With ωB97M-V//ωB97X-D3(BJ), we obtain for the gas-phase dissociative ionization e⁻ + NbPhF4 → NbPhF3⁺ + F + 2 e⁻ (remark: not checked against measurements) a thermochemical reaction threshold ΔE(0 K) of 12.48 eV.
Calculations on the aqueous cleavage of the Ge-O bond of Ge(OH)3-OGe(OH)3 (a cluster model of GeO2) by HF (4 further explicit waters, etchant at 1 mol/L, associative path) with r2SCAN-D4/SMD//B3LYP-D4 (remark: this method missed its lab check) yield a relative Gibbs energy of the pre-reactive complex (25 °C, separated reactants as zero) of 1.5 kJ mol⁻¹, a Gibbs free energy change at 25 °C from the separated reactants to transition state 1 (Ge-F bond-forming step) of 17.9 kJ mol⁻¹, a Gibbs free energy of the intermediate (adduct) relative to the separated reactants at 25 °C of -2.0 kJ mol⁻¹, a G_rel of transition state 2 (H transfer and Ge–O bond rupture, 25 °C, zero at the isolated reactants) of 22.2 kJ mol⁻¹ and a free energy of the product complex with respect to the isolated reactants at 25 °C of 2.8 kJ mol⁻¹.
Calculations on the etch step (*O)2SiF2 + HF(g) + NH3(g) → (*O)SiF3 + *OH + NH3(g) (HF breaking the Si-O back bond, with NH3 as the proton's relay) on amorphous SiO2 with 4.1 OH per nm² (at a site where one Si atom starts bonded to F at 1.58, F at 1.58, O at 1.59, O at 1.61 Å, 1.45 nm² cell) with r2SCAN+rVV10 (remark: not checked against measurements; a proton is already shared or passed in the adsorbed state; one patch of a glass that a learned potential made; one site of one small amorphous model; the reference surface relaxed to a lower form; the surface is metastable, as it has a lower form) yield a joint adsorption energy of both molecules prior to reaction, with negative values for bound states of -1.66 eV.
Calculations on a substitutional Ru impurity at the Ti site (Ru_Ti) in rhombohedral BaTiO₃ (space group No. 160) with r²SCAN yield a nearest-neighbour Ru–O distance, charge state +4 of 1.87 Å, a Ru off-site displacement, q = +4 of 0.12 Å, a nearest-neighbour Ru–O distance, charge state +3 of 1.88 Å, a Ru off-site displacement, q = +3 of 0.12 Å, a nearest-neighbour Ru–O distance, charge state +2 of 1.88 Å and a Ru off-site displacement, q = +2 of 0.14 Å.
With r²SCAN, we obtain for an O atom (bonded to 2 In and 1 Ga; 3.13 Å from the defect) at an O vacancy holding one H (charge -1; as H on metal; the missing O was bonded to 4 In; nearest metals In at 1.8 Å, In at 2.1 Å, In at 2.5 Å, In at 2.5 Å and Ga at 3.4 Å) in amorphous phase of In-Ga-Zn-O with 4:1:1 cation stoichiometry (remark: not checked against measurements; a learned potential made the glass; it may ionize in a larger cell; metals trap two of the electrons, and in HSE06 such forms are almost never as stable as charge +1; without the cell's charged background, about 0.2 eV higher per unit of positive charge; with the core hole its sign may differ) an initial-state O 1s core-level binding energy shift relative to the O average in the defect-free film of 0.37 eV and an O 1s binding energy shift without final-state effects, relative to the same atom in the absence of the defect of 0.02 eV.
With r²SCAN, we obtain for an O atom (bonded to 2 Ga and 1 Zn; 2.67 Å from the defect) at an O vacancy with one H 2.2 Å away (charge -1; as H on metal; the missing O was bonded to 2 Ga and 1 Zn; the metals nearest to the vacant site are Ga at 1.6 Å, Ga at 1.6 Å, Zn at 2.1 Å, Ga at 3.2 Å and Zn at 3.4 Å) in InGaZnO₄ (amorphous, quench rate = 3 K/ps) (remark: such values missed their lab check; a learned potential made the glass; metals trap two of the electrons, and in HSE06 such forms are almost never as stable as charge +1) an oxygen-17 quadrupolar coupling C_Q of 5.19 MHz and an asymmetry η_Q of the quadrupole coupling tensor of 0.52.
With r²SCAN, we obtain for amorphous Ga₂O₃ with one added water molecule (intact or forming two hydroxyl groups) (charge 0, as two hydroxyls, with O bonded to Ga at 1.89 Å, Ga at 2.10 Å, and O bonded to Ga at 1.87 Å, Ga at 1.90 Å) (remark: a learned potential made the glass) an ω_max of the defect (harmonic, host fixed) of 2320 cm^-1 and an average Bader charge of those O atoms of -1.32 e.
With r²SCAN, we obtain for a defect pair of As at a substitutional site and interstitial C (As_C–Cᵢ) in diamond (C) (charge +2, C1 but nearly Cs symmetry, local vibrational mode: the 2nd highest of 3 found about its light atoms) a proportion of the vibrational mode's kinetic energy localised on the carbon of the defect of 0.47, a modal kinetic energy fraction (one C at 1.35 Å from the defect C) of 0.29, a modal kinetic energy fraction (one C at 1.40 Å from the defect C) of 0.13, a modal kinetic energy fraction (one C at 1.30 Å from the defect C) of 0.08 and an angular deviation from ⟨111⟩ of the motion of the carbon atom in the defect of 13 degrees.
Calculations on GaAs (110) surface, bare before adsorption, with 4.4 × 10¹⁴ Br atoms/cm² adsorbed (surface unit cell of 1.35 nm²) with r2SCAN+rVV10 (remark: a rebuilt layer, which a real surface needn't reach; from a provisional projection) yield an average ICOHP of the Br-Ga bonds for added Br coordinated to 1 Ga of -5.91 eV and an average covalent bond order ICOBI between Br and Ga for newly added Br bonded to 1 Ga of 0.89.
Calculations on an O atom (neighbours Ga at 1.82 Å (which has 4 O), In at 2.06 Å (5 O), In at 2.12 Å (6 O)) in indium gallium oxide (amorphous, 1 In per 2 Ga) (defect-free, melt-quenched sample 6) with r²SCAN (remark: not checked against measurements; a learned potential made the glass) yield an initial-state O 1s core-level binding energy shift relative to the O average in the defect-free film of -0.13 eV.
Calculations on the equilibrium [La(H₂O)₉]³⁺ + C₂H₄O₇P₂⁴⁻ ⇌ [La(C₂H₄O₇P₂)(H₂O)₅]⁻ + 4 H₂O in aqueous solution (ligand, in any protonation state: 1-hydroxyethane-1,1-diphosphonate) with r2SCAN-D4/SMD//B3LYP-D4 with 12 explicit outer waters (remark: the same calculation in ωB97M-V/SMD missed its lab check; the method's mean absolute error on like measurements is 2.9 log units) yield a log K for binding at 25 °C of 16.3.
Calculations on gaseous Rh(Me-amd)Cl2(CO)2 (Me-amd: N,N'-dimethylacetamidinate) with ωB97X-D3(BJ) (remark: a species has a lower, rearranged form) yield an electric dipole magnitude of 2.90 D.
Calculations on the reaction Si-C + HBr → Si-Br + H-C of one molecule with one Si-C bond in amorphous SiOCN with 11% H (modelled as Si40O40N18C10H14) (at one 2.03 Å bond picked for a low transition state, with the attacked Si bonded to 1 O, 1 N and 2 C, and the leaving C to 4 Si at angles of 99°, 115° and 116° to the bond, at the transition state) with r2SCAN+rVV10 (remark: the glass is a bond-switching model; the highest of 2 saddles) yield an imaginary frequency (rest of the glass fixed) of 983 cm^-1, an interatomic distance from the attacked Si center to the leaving-group C of 2.24 Å, a distance between the attacked Si and the Br of the molecule of 3.29 Å, a Br(molecule)–H(transferred) distance of 1.86 Å and a distance between the leaving-group carbon and the transferring hydrogen of 1.43 Å.
Calculations on fluorine substituting for oxygen in amorphous gallium zinc oxide with Ga:Zn = 1:1 (on a host O site, original nearest neighbours Ga (1.85 Å), Ga (1.89 Å), Zn (2.12 Å) and Zn (2.25 Å)) with HSE06 (relaxed in HSE06) (remark: a learned potential made the glass; not checked against measurements; one site in one model) yield a reaction energy E_r for occupying the vacant O site from ½F₂ (charge state going from 0 to +1, electron chemical potential at the CBM, negative if downhill) of -3.97 eV and a reaction energy E_r for occupying the vacant O site from ½F₂ (charge state going from +2 to +1, electron chemical potential at the CBM, negative if downhill) of -5.04 eV.
With r2SCAN on r2SCAN+rVV10 geometries, we obtain for a Cl atom (bonded to Al of the surface; accepting 2 H bonds from O) of reacted SiMe3Cl (split into C3H9Si (on O) and Cl (on Al)) on hydroxyl-covered α-Al₂O₃(11̄02) bearing 4.1 bridging and 4.1 terminal OH per nm² (coverage = 0.82/nm2) (remark: other products may be lower) a net Bader charge of the chlorine atom in the ground state of -0.78 e, a final-state Bader charge of Cl, including the core-hole charge of 0.01 e and an extra electrons in the adsorbate's Bader volumes with the core hole relative to the ground state (overestimate of charge transfer) of 0.17.
Calculations on a C atom (in C2H5Zn; bonded to 2 H, C and Zn) of reacted ZnEt2 (split into C2H5ClZn (with Cl from the slab, on Cl) and C2H5 (on Ge)) on Si0.5Ge0.5(100)-(2×1), with one Cl on each dimer atom (coverage 0.82 per nm²) with HSE06 ΔSCF on r2SCAN+rVV10 geometries (remark: its lab check passed, but had no case like this; one random arrangement of the alloy; other products may be lower) yield a C 1s core-level binding energy (CLBE, from the surface's pre-adsorption vacuum level, aligned to one measured peak) of 289.26 eV.